DFT results

According to r²SCAN, HfSiCSn (space group P3m1) (on the lattice of GeSiCSn) has a lowest zone-center optical phonon frequency (negative if imaginary) of 94.58 cm^-1.
According to LDA, AlBAs₂ (space group P4̄m2) (-0.8% uniaxial strain along [001]) has an atomic volume of 17.5 Å3/atom.